Simulation summary

Si(110) surface with its remaining dangling bonds terminated by H, reaction Ge2H6(g) → Ge2H5* + H* (dissociative adsorption) at two bonded surface atoms (bare Si and bare Si), surface cell area 1.25 nm²; HSE06-D3(BJ)//r²SCAN+rVV10 (remark: r2SCAN+rVV10 missed its lab check on barriers); ΔE‡ (from the adsorbed state): 0.42 eV; TS energy vs. separated reactants: -0.27 eV; max(Ej − Ei) over all states i and later states j of the reaction path: 0.42 eV
(101)-oriented α-cristobalite SiO₂ capped with 4.9 NH₂ per nm² of surface, reaction BuSH → SBu* + H* (by S-H scission, opening one of the surface's Si-O bonds; BuSH = butanethiol), 1.63 nm² surface unit cell; rev-vdW-DF2//r²SCAN+rVV10 (remark: r2SCAN+rVV10 missed its lab check on barriers; the slab has a lower form; the surface is metastable, as it has a lower form); barrier height measured from the adsorbed state: 1.92 eV; apparent activation energy relative to the separated reactants: 1.32 eV